DFT results

Task: estimate the DFT-LDA result for zinc-blende Sn0.5Ge0.5 (at a pressure of 6 GPa).
Answer: enthalpy with the Pmma phase taken as zero -28.61 meV/atom